We ran PBE+D3(BJ) on InScSe3 in P3m1 and found that its lattice constant a is 3.974 Å, its lattice constant c is 9.528 Å, its density is 5.055 g/cm³, its mean distance to the nearest neighbour is 2.599 Å and its mean spacing of the layers is 9.528 Å.
When the point defect As_P in GaPO4 in I-4 (sublattice concentration 1/5) is calculated with DFT (PBE), the lattice constant a is 5.034 Å, the lattice constant c is 7.522 Å, the mean distance from the doped site to its 4 nearest neighbours is 1.715 Å and the change in volume per atom is 1.738 %.
We ran DFT (LDA) on PtAgPb in Imma and found that its lattice constant a is 5.537 Å, its lattice constant b is 5.702 Å, its lattice constant c is 7.310 Å, its density is 14.68 g/cm³, its mean distance to the nearest neighbour is 2.789 Å and its mean distance from Pb to its 16 nearest neighbours is 3.246 Å.
When SnTiSr2O6 in I4/m is calculated with DFT (PBEsol), the lattice constant a is 5.585 Å and the lattice constant c is 8.030 Å.
We ran DFT (PBEsol) on TiSrO3 in P4/mmm ((001) biaxial strain, ε∥ = +1%) and found that its lattice constant a is 3.935 Å and its lattice constant c is 3.874 Å.
We ran DFT (PBE) on WHfO4 in Pc and found that its lattice constant a is 5.062 Å, its lattice constant b is 5.070 Å, its lattice constant c is 5.331 Å, its density is 10.59 g/cm³, its mean distance to the nearest neighbour is 2.059 Å and its β of the conventional cell is 102.2 °.
When the point defect Mo_Zr in rock-salt ZrN (sublattice concentration 1/16) is calculated with DFT (PBEsol), the lattice constant a is 4.536 Å, the mean distance from the doped site to its 6 nearest neighbours is 2.275 Å and the change in volume per atom is -1.083 %.
When In2GaNAs2 in I-4m2 is calculated with DFT (PBE), the lattice constant a is 4.005 Å, the lattice constant c is 16.92 Å, the density is 5.667 g/cm³, the mean distance to the nearest neighbour is 2.375 Å and the shortest distance between two atoms is 2.286 Å.
We ran DFT (r2SCAN) on the point defect Ga_Cd (site 4 of 4) in Zn4Cd4Se3Te5 in Pm (25% Ga-doped) and found that its lattice constant a is 7.638 Å, its lattice constant b is 4.321 Å, its lattice constant c is 14.42 Å, its mean distance from the doped site to its 4 nearest neighbours is 2.766 Å and its change in volume per atom is -0.406 %.
We ran PBE+D3(BJ) on Zn2NCl in P3m1 (ε_biaxial = +2%, strain plane (0001) in the ordered-cell basis) and found that its lattice constant a is 3.513 Å and its lattice constant c is 6.402 Å.
When TiTaAl4 in Amm2 is calculated with DFT (PBE), the lattice constant a is 4.002 Å, the lattice constant b is 3.930 Å and the lattice constant c is 12.25 Å.
When CdCl2-type MgCl2 ((0001) biaxial strain, ε∥ = +2%) is calculated with PBE+D3(BJ), the lattice constant a is 3.689 Å and the lattice constant c is 17.34 Å. When unstrained MgCl2 (R-3m) is measured, a = 3.632, c = 17.795 Å.
We ran DFT (PBE) on W3MoN4 in P3m1 and found that its lattice constant a is 2.927 Å and its lattice constant c is 12.82 Å.
When the point defect Sb_Ge in Sn2GeSi in P-4m2 (25% Sb-doped) is calculated with DFT (r2SCAN), the lattice constant a is 4.337 Å, the lattice constant c is 6.163 Å, the mean distance from the doped site to its 4 nearest neighbours is 2.850 Å and the change in volume per atom is 3.768 %.
When MoPb2 in P3112 is calculated with DFT (PBEsol), the lattice constant a is 5.440 Å and the lattice constant c is 7.564 Å.
When Ag2CuSn in P21/m is calculated with DFT (PBE), the lattice constant a is 4.971 Å, the lattice constant b is 4.635 Å, the lattice constant c is 6.204 Å, the density is 9.247 g/cm³, the mean distance to the nearest neighbour is 2.792 Å and the β of the conventional cell is 90.22 °.
We ran DFT (PBE) on AuCuSnBi in P3m1 and found that its lattice constant a is 4.449 Å and its lattice constant c is 5.353 Å.
When SrF2 in Pnma is calculated with DFT (PBEsol), the lattice constant a is 6.257 Å, the lattice constant b is 3.769 Å, the lattice constant c is 7.390 Å, the density is 4.787 g/cm³, the mean distance to the nearest neighbour is 2.451 Å and the shortest distance between two atoms is 2.422 Å. Experiment gives SrF2 (Fm-3m) a density of 4.24 g/cm³ (theoretical full density).
When MoNbS4 in P-6m2 is calculated with PBE+D3(BJ), the lattice constant a is 3.224 Å and the lattice constant c is 11.95 Å.
We ran DFT (PBEsol) on the point defect S_F in rutile-type NiF2 (-0.8% biaxial strain in the (001) plane, 1/16 doping) and found that its lattice constant a is 4.597 Å, its lattice constant c is 3.115 Å, its mean distance from the doped site to its 3 nearest neighbours is 2.094 Å and its change in volume per atom is 1.734 %.
When the point defect Fe_Co in Co2PBr in P-6m2 (25% Fe-doped) is calculated with DFT (PBE), the lattice constant a is 3.282 Å and the lattice constant c is 6.351 Å.
When TiTaRuCo in P4mm is calculated with DFT (PBE), the lattice constant a is 3.080 Å, the lattice constant c is 6.178 Å, the density is 11.02 g/cm³, the mean distance to the nearest neighbour is 2.645 Å and the shortest distance between two atoms is 2.618 Å.
When ZnMgO2 in R3m is calculated with DFT (PBEsol), the lattice constant a is 3.231 Å and the lattice constant c is 31.52 Å.
We ran DFT (PBEsol) on the point defect Ge_Si (next to 3 Mo, 5 Si and 2 W) in MoWSi4 in Imma (sublattice concentration 1/24) and found that its lattice constant a is 4.528 Å, its lattice constant b is 7.833 Å, its lattice constant c is 9.053 Å, its mean distance from the doped site to its 10 nearest neighbours is 2.637 Å and its change in volume per atom is 0.478 %.